compound; symmetry; functional; remark; top optical phonon [cm-1]
HfZr5N6; No. 12; PET-MAD-S 1.6 (machine-learned potential); without LO-TO splitting; 497